With HSE06 + transition-state theory with a kT/h prefactor, we obtain for vacant O site near the boundary between non-crystalline Al₂O₃ and non-crystalline In₃GaZn₂O₈ (2.6 Å into the amorphous In3GaZn2O8 from interface 1, total charge +1, reaction: H in the O vacancy → the vacancy + H on a nearby anion) (remark: one path at one site in one model; an end point may not be fully relaxed; more than one step, with one saddle converged; not checked against measurements) a log10(kf/s⁻¹) with zero-point energy correction at 125 °C of -3.9 and a log10(kf/s⁻¹) with zero-point energy correction at 400 °C of 3.2.
With r²SCAN+rVV10 + transition-state theory with a kT/h prefactor, we obtain for a Si dangling bond (backed by three Si) near the interface of SiO2 on Si0.75Ge0.25(001) strained to Si (0.8 Å into the Si0.75Ge0.25 from interface 2, total charge 0, reaction: Si-H + H′2 → Si-H′ + HH′) (remark: one path at one site in one model; the same calculation in HSE06 missed its lab check) a log10(kf/s⁻¹) with zero-point energy correction at 125 °C of -17.7, a log10(kf/s⁻¹) with zero-point energy correction at 400 °C of -4.9, a log10(k_rev/s⁻¹) with zero-point energy correction at 125 °C of -17.7 and a log10(k_rev/s⁻¹) with zero-point energy correction at 400 °C of -4.9.
With RPBE + transition-state theory with a kT/h prefactor, we obtain for a Ge dangling bond (backed by two Si and one Ge) near the interface of SiO2 on relaxed Si0.25Ge0.75(001) (1.4 Å into the Si0.25Ge0.75 from interface 1, total charge 0, reaction: Ge• + H2O → Ge-OH + H) (remark: one path at one site in one model; the released atom ends up bonded, not free; not checked against measurements) a log10(kf/s⁻¹) with zero-point energy correction at 125 °C of -1.4, a log10(kf/s⁻¹) with zero-point energy correction at 400 °C of 4.7, a log10(k_rev/s⁻¹) with zero-point energy correction at 125 °C of 4.0 and a log10(k_rev/s⁻¹) with zero-point energy correction at 400 °C of 7.9.
Calculations on V_O near the SiO₂/Si₀.₅Ge₀.₅(001) interface, Si₀.₅Ge₀.₅ strained to Si (0.9 Å into the Si0.5Ge0.5 from interface 1, total charge +1, reaction: Si-H-Si → Si-Si + H on a nearby anion) with HISS + transition-state theory with a kT/h prefactor (remark: one path at one site in one model; not checked against measurements) yield a log10(kf/s⁻¹) with zero-point energy correction at 125 °C of -11.9, a log10(kf/s⁻¹) with zero-point energy correction at 400 °C of -1.5, a log10(k_rev/s⁻¹) with zero-point energy correction at 125 °C of 0.9 and a log10(k_rev/s⁻¹) with zero-point energy correction at 400 °C of 6.0.
With HISS + transition-state theory with a kT/h prefactor, we obtain for near-interface Si dangling bond (back bonds: 2 Si, 1 O) in HfO₂ on Si(001) (0.4 Å into the Si from interface 1, the upper (001) face of Si against HfO2, total charge +1, reaction: among the atoms of Si-H + H in a bond of the channel, a step that breaks Si-H, Si-O and Si-H and forms Si-Si, Si-H, O-H and Hf-O) (remark: one path at one site in one model; a more direct path may be much lower; not checked against measurements) a log10(kf/s⁻¹) with zero-point energy correction at 125 °C of -26.0, a log10(kf/s⁻¹) with zero-point energy correction at 400 °C of -9.9, a log10(k_rev/s⁻¹) with zero-point energy correction at 125 °C of -13.5 and a log10(k_rev/s⁻¹) with zero-point energy correction at 400 °C of -2.5.
Calculations on a regular C-C bond near the interface of SiO2 on the polar faces of 4H-SiC (model 4) (1.1 Å into the 4H-SiC from interface 1, the Si face, (0001), of 4H-SiC against SiO2, total charge 0, reaction: C-C + H2 → C-H + H-C) with HISS + transition-state theory with a kT/h prefactor (remark: one path at one site in one model; not checked against measurements) yield a log10(kf/s⁻¹) with zero-point energy correction at 125 °C of -34.5, a log10(kf/s⁻¹) with zero-point energy correction at 400 °C of -14.9, a log10(k_rev/s⁻¹) with zero-point energy correction at 125 °C of -33.0 and a log10(k_rev/s⁻¹) with zero-point energy correction at 400 °C of -14.0.
With HISS + transition-state theory with a kT/h prefactor, we obtain for vacant O site near the boundary between non-crystalline HfO₂ and non-crystalline InGaZn₄O₇ (1.0 Å into the amorphous HfO2 from interface 1, total charge +1, reaction: H in the O vacancy → the vacancy + H on a nearby anion) (remark: one path at one site in one model; not checked against measurements) a log10(kf/s⁻¹) with zero-point energy correction at 125 °C of -5.3 and a log10(kf/s⁻¹) with zero-point energy correction at 400 °C of 2.4.
Calculations on a dangling bond on an N atom bonded to two Si, near the Si₄O₅N₂–Si(001) interface (3.7 Å into the amorphous Si4O5N2 from interface 2, total charge 0, reaction: N-H + H′2 → N-H′ + HH′) with RPBE + transition-state theory with a kT/h prefactor (remark: one path at one site in one model; not checked against measurements) yield a log10(kf/s⁻¹) with zero-point energy correction at 125 °C of -28.2, a log10(kf/s⁻¹) with zero-point energy correction at 400 °C of -11.2, a log10(k_rev/s⁻¹) with zero-point energy correction at 125 °C of -24.3 and a log10(k_rev/s⁻¹) with zero-point energy correction at 400 °C of -8.9.
With HISS + transition-state theory with a kT/h prefactor, we obtain for an O vacancy near the a-Al₂O₃/ZnO(112̄0) interface (1.7 Å into the amorphous Al2O3 from interface 1, total charge +1, reaction: H in the O vacancy → the vacancy + H on a nearby anion) (remark: one path at one site in one model; not checked against measurements) a log10(kf/s⁻¹) with zero-point energy correction at 125 °C of -16.8, a log10(kf/s⁻¹) with zero-point energy correction at 400 °C of -4.5, a log10(k_rev/s⁻¹) with zero-point energy correction at 125 °C of 10.9 and a log10(k_rev/s⁻¹) with zero-point energy correction at 400 °C of 12.0.
With HSE06 + transition-state theory with a kT/h prefactor, we obtain for a Ge dangling bond back-bonded to three Ge atoms near the nitrided GeO₂/Ge(001) interface (0.9 Å into the Ge from interface 1, total charge 0, reaction: Ge• + H2 → Ge-H + H) (remark: one path at one site in one model; the released atom ends up bonded, not free; not checked against measurements) a log10(kf/s⁻¹) with zero-point energy correction at 125 °C of 2.2 and a log10(kf/s⁻¹) with zero-point energy correction at 400 °C of 6.8.
With HSE06 + transition-state theory with a kT/h prefactor, we obtain for a regular Al-O bond near the interface of Al2O3 on As-terminated In0.5Ga0.5As(001) (1.0 Å into the amorphous Al2O3 from interface 1, the upper As-terminated (001) face of In0.5Ga0.5As against Al2O3, total charge 0, reaction: Al-O + H2 → Al-H + H-O) (remark: one path at one site in one model; the bonds that change differ from those named; not checked against measurements) a log10(kf/s⁻¹) with zero-point energy correction at 125 °C of -14.0 and a log10(kf/s⁻¹) with zero-point energy correction at 400 °C of -2.8.
With r²SCAN + transition-state theory with a kT/h prefactor, we obtain for vacant O site near the boundary between non-crystalline HfO₂ and non-crystalline In₃GaZn₂O₈ (0.5 Å into the amorphous In3GaZn2O8 from interface 2, total charge +1, reaction: H in the O vacancy → the vacancy + H on a nearby anion) (remark: one path at one site in one model; may include a change elsewhere in the stack; not checked against measurements) a log10(kf/s⁻¹) with zero-point energy correction at 125 °C of -4.0 and a log10(kf/s⁻¹) with zero-point energy correction at 400 °C of 3.1.
With RPBE + transition-state theory with a kT/h prefactor, we obtain for an O vacancy near the interface of amorphous SiO2 on amorphous InGaZnO4 (model 2) (1.2 Å into the amorphous InGaZnO4 from interface 1, total charge 0, reaction: the O vacancy + H2 → 2 H on its cations) (remark: one path at one site in one model; not checked against measurements) a log10(kf/s⁻¹) with zero-point energy correction at 125 °C of 0.8 and a log10(kf/s⁻¹) with zero-point energy correction at 400 °C of 6.0.
With r²SCAN + transition-state theory with a kT/h prefactor, we obtain for silicon dangling bond with two N neighbors and one O neighbor, near the interface between Si(001) and Si₂N₂O (3.4 Å into the amorphous Si2N2O from interface 2, total charge 0, reaction: Si-H + HF → Si-F + H2) (remark: one path at one site in one model; the reactants have a lower arrangement; not checked against measurements) a log10(kf/s⁻¹) with zero-point energy correction at 125 °C of -3.4 and a log10(kf/s⁻¹) with zero-point energy correction at 400 °C of 3.5.
With HISS + transition-state theory with a kT/h prefactor, we obtain for a regular O atom near the interface of amorphous HfO2 on amorphous In2O3 (1.6 Å into the amorphous In2O3 from interface 2, total charge +1, reaction: O-H → H on another O, sought towards the channel's middle) (remark: one path at one site in one model; the reactants have a lower arrangement; not checked against measurements) a log10(kf/s⁻¹) with zero-point energy correction at 125 °C of 8.2 and a log10(kf/s⁻¹) with zero-point energy correction at 400 °C of 10.3.
With r²SCAN + transition-state theory with a kT/h prefactor, we obtain for host Zn-O bond close to the interface of an amorphous Al₂O₃ film on amorphous InGa₃Zn₂O₈ (1.6 Å into the amorphous InGa3Zn2O8 from interface 1, total charge 0, reaction: Zn-O + H2O → Zn-OH + H-O) (remark: one path at one site in one model; the bonds that change differ from those named; not checked against measurements) a log10(kf/s⁻¹) with zero-point energy correction at 125 °C of 4.2, a log10(kf/s⁻¹) with zero-point energy correction at 400 °C of 8.0, a log10(k_rev/s⁻¹) with zero-point energy correction at 125 °C of 8.3 and a log10(k_rev/s⁻¹) with zero-point energy correction at 400 °C of 10.4.
With HISS + transition-state theory with a kT/h prefactor, we obtain for vacant O site near the boundary between non-crystalline HfO₂ and non-crystalline SiO₂ (5.5 Å into the amorphous HfO2 from interface 1, total charge +1, reaction: H in the O vacancy → the vacancy + H on a nearby anion) (remark: one path at one site in one model; not checked against measurements) a log10(kf/s⁻¹) with zero-point energy correction at 125 °C of -25.2 and a log10(kf/s⁻¹) with zero-point energy correction at 400 °C of -9.4.
Calculations on a Si dangling bond (backed by two O and one Si) near the interface of SiO2 on Si(001) (model 2) (0.9 Å into the amorphous SiO2 from interface 1, total charge 0, reaction: Si-H + HCl → Si-Cl + H2) with HSE06 + transition-state theory with a kT/h prefactor (remark: one path at one site in one model; not checked against measurements) yield a log10(kf/s⁻¹) with zero-point energy correction at 125 °C of -5.6, a log10(kf/s⁻¹) with zero-point energy correction at 400 °C of 2.2, a log10(k_rev/s⁻¹) with zero-point energy correction at 125 °C of -4.4 and a log10(k_rev/s⁻¹) with zero-point energy correction at 400 °C of 2.9.
Calculations on normal O site near the interface of an amorphous HfO₂ film on amorphous InGaZnO₄ (5.6 Å into the amorphous HfO2 from interface 2, total charge +1, reaction: among the atoms of O-H, a step that breaks O-H and forms Zn-O, Hf-O, Hf-H and O-H) with HSE06 + transition-state theory with a kT/h prefactor (remark: one path at one site in one model; a more direct path may be much lower; not checked against measurements) yield a log10(kf/s⁻¹) with zero-point energy correction at 125 °C of 0.0, a log10(kf/s⁻¹) with zero-point energy correction at 400 °C of 5.5, a log10(k_rev/s⁻¹) with zero-point energy correction at 125 °C of -5.4 and a log10(k_rev/s⁻¹) with zero-point energy correction at 400 °C of 2.3.
Calculations on vacant O site near the boundary between non-crystalline Al₂O₃ and non-crystalline InGaZnO₄ (6.4 Å into the amorphous InGaZnO4 from interface 1, total charge +1, reaction: H in the O vacancy → the vacancy + H on a nearby anion) with HISS + transition-state theory with a kT/h prefactor (remark: one path at one site in one model; an end point may not be fully relaxed; may include a change elsewhere in the stack; the path dips below its start; not checked against measurements) yield a log10(kf/s⁻¹) with zero-point energy correction at 125 °C of -1.6 and a log10(kf/s⁻¹) with zero-point energy correction at 400 °C of 4.6.
Calculations on an O vacancy near the interface of Al2O3 on GaN(0001) (4.8 Å into the amorphous Al2O3 from interface 1, the Ga face, (0001), of GaN against Al2O3, total charge 0, reaction: the O vacancy + H2 → 2 H on its cations) with r²SCAN + transition-state theory with a kT/h prefactor (remark: one path at one site in one model; not checked against measurements) yield a log10(kf/s⁻¹) with zero-point energy correction at 125 °C of 1.2, a log10(kf/s⁻¹) with zero-point energy correction at 400 °C of 6.2, a log10(k_rev/s⁻¹) with zero-point energy correction at 125 °C of -13.4 and a log10(k_rev/s⁻¹) with zero-point energy correction at 400 °C of -2.4.
Calculations on an O vacancy near the interface of HfO2/SiO2 on Si0.75Ge0.25(001) strained to Si (1.2 Å into the amorphous SiO2 from interface 1, the upper (001) face of Si0.75Ge0.25 against SiO2, total charge +1, reaction: among the atoms of Si-H-Si, a step that breaks Si-H and forms O-H) with HSE06 + transition-state theory with a kT/h prefactor (remark: one path at one site in one model; a more direct path may be much lower; not checked against measurements) yield a log10(kf/s⁻¹) with zero-point energy correction at 125 °C of -21.3 and a log10(kf/s⁻¹) with zero-point energy correction at 400 °C of -7.1.
Calculations on a regular Al-O bond near the interface of orthorhombic Hf0.5Zr0.5O2(100) on amorphous Al2O3 (1.1 Å into the amorphous Al2O3 from interface 1, total charge 0, reaction: Al-O + H2 → Al-H + H-O) with r²SCAN+rVV10 + transition-state theory with a kT/h prefactor (remark: one path at one site in one model; an end point may not be fully relaxed; not checked against measurements) yield a log10(kf/s⁻¹) with zero-point energy correction at 125 °C of 3.6, a log10(kf/s⁻¹) with zero-point energy correction at 400 °C of 7.6, a log10(k_rev/s⁻¹) with zero-point energy correction at 125 °C of 8.3 and a log10(k_rev/s⁻¹) with zero-point energy correction at 400 °C of 10.4.
With HSE06 + transition-state theory with a kT/h prefactor, we obtain for vacant O site near the boundary between non-crystalline Al₂O₃ and non-crystalline InGaZn₄O₇ (6.4 Å into the amorphous InGaZn4O7 from interface 1, total charge +1, reaction: H in the O vacancy → the vacancy + H on a nearby anion) (remark: one path at one site in one model; not checked against measurements) a log10(kf/s⁻¹) with zero-point energy correction at 125 °C of 1.2 and a log10(kf/s⁻¹) with zero-point energy correction at 400 °C of 6.2.
Calculations on a (Si2Ga)≡N• dangling bond near the Si₃N₄/polar GaN interfaces (1.1 Å into the amorphous Si3N4 from interface 1, the Ga face, (0001), of GaN against Si3N4, total charge 0, reaction: N-H → bare N + H on a nearby anion) with HISS + transition-state theory with a kT/h prefactor (remark: one path at one site in one model; not checked against measurements) yield a log10(kf/s⁻¹) with zero-point energy correction at 125 °C of -17.4, a log10(kf/s⁻¹) with zero-point energy correction at 400 °C of -4.8, a log10(k_rev/s⁻¹) with zero-point energy correction at 125 °C of -14.3 and a log10(k_rev/s⁻¹) with zero-point energy correction at 400 °C of -3.0.
Calculations on a regular Ga-O bond near the interface of amorphous Al2O3 on β-Ga2O3(-201) (1.8 Å into the β-Ga2O3 from interface 1, total charge 0, reaction: Ga-O + H2 → Ga-H + H-O) with HISS + transition-state theory with a kT/h prefactor (remark: one path at one site in one model; the reactants have a lower arrangement; not checked against measurements) yield a log10(kf/s⁻¹) with zero-point energy correction at 125 °C of -1.1 and a log10(kf/s⁻¹) with zero-point energy correction at 400 °C of 4.9.
With HISS + transition-state theory with a kT/h prefactor, we obtain for a vacant O site near the interface of orthorhombic-phase Hf₀.₅Zr₀.₅O₂(100) on amorphous SiO₂ (5.0 Å into the amorphous SiO2 from interface 1, total charge +1, reaction: Si-H-Si → Si-Si + H on a nearby anion) (remark: one path at one site in one model; not checked against measurements) a log10(kf/s⁻¹) with zero-point energy correction at 125 °C of -7.6 and a log10(kf/s⁻¹) with zero-point energy correction at 400 °C of 1.0.
With HISS + transition-state theory with a kT/h prefactor, we obtain for an O vacancy in the near-interface region of SiO₂ on polar-face GaN (0.7 Å into the amorphous SiO2 from interface 1, the Ga face, (0001), of GaN against SiO2, total charge +1, reaction: H in the O vacancy → the vacancy + H on a nearby anion) (remark: one path at one site in one model; not checked against measurements) a log10(kf/s⁻¹) with zero-point energy correction at 125 °C of -18.0, a log10(kf/s⁻¹) with zero-point energy correction at 400 °C of -5.1, a log10(k_rev/s⁻¹) with zero-point energy correction at 125 °C of -8.4 and a log10(k_rev/s⁻¹) with zero-point energy correction at 400 °C of 0.5.
With HISS + transition-state theory with a kT/h prefactor, we obtain for an N DB with three Al back bonds near the Al₂O₃/(0001) Al₀.₂₅Ga₀.₇₅N interface (1.1 Å into the Al0.25Ga0.75N from interface 2, the N face, (000-1), of Al0.25Ga0.75N against Al2O3, total charge +1, reaction: among the atoms of N-H + H on an anion, a step that breaks N-H, Al-O and O-H and forms N-H and O-H) (remark: one path at one site in one model; a more direct path may be much lower; not checked against measurements) a log10(kf/s⁻¹) with zero-point energy correction at 125 °C of -11.8, a log10(kf/s⁻¹) with zero-point energy correction at 400 °C of -1.4, a log10(k_rev/s⁻¹) with zero-point energy correction at 125 °C of -0.5 and a log10(k_rev/s⁻¹) with zero-point energy correction at 400 °C of 5.2.
Calculations on a Si dangling bond (backed by one Ge, one O and one Si) near the interface of HfO2/SiO2 on Si0.5Ge0.5(001) strained to Si (0.7 Å into the Si0.5Ge0.5 from interface 1, the upper (001) face of Si0.5Ge0.5 against SiO2, total charge 0, reaction: Si• + H2 → Si-H + H) with HSE06 + transition-state theory with a kT/h prefactor (remark: one path at one site in one model; the released atom ends up bonded, not free; this method missed its lab check) yield a log10(kf/s⁻¹) with zero-point energy correction at 125 °C of 2.8, a log10(kf/s⁻¹) with zero-point energy correction at 400 °C of 7.2, a log10(k_rev/s⁻¹) with zero-point energy correction at 125 °C of 5.8 and a log10(k_rev/s⁻¹) with zero-point energy correction at 400 °C of 8.9.
Calculations on vacant O site near the boundary between non-crystalline HfO₂ and non-crystalline Al₂O₃ (0.1 Å into the amorphous Al2O3 from interface 1, total charge +2, reaction: H in the O vacancy + H on a nearby anion → the vacancy + H2) with r²SCAN + transition-state theory with a kT/h prefactor (remark: one path at one site in one model; not checked against measurements) yield a log10(kf/s⁻¹) with zero-point energy correction at 125 °C of 10.7, a log10(kf/s⁻¹) with zero-point energy correction at 400 °C of 11.9, a log10(k_rev/s⁻¹) with zero-point energy correction at 125 °C of -3.3 and a log10(k_rev/s⁻¹) with zero-point energy correction at 400 °C of 3.6.
Calculations on vacant O site near the boundary between non-crystalline Al₂O₃ and non-crystalline SiO₂ (1.2 Å into the amorphous Al2O3 from interface 1, total charge 0, reaction: the O vacancy + H2 → 2 H on its cations) with HISS + transition-state theory with a kT/h prefactor (remark: one path at one site in one model; not checked against measurements) yield a log10(kf/s⁻¹) with zero-point energy correction at 125 °C of 9.9, a log10(kf/s⁻¹) with zero-point energy correction at 400 °C of 11.4, a log10(k_rev/s⁻¹) with zero-point energy correction at 125 °C of -22.7 and a log10(k_rev/s⁻¹) with zero-point energy correction at 400 °C of -7.9.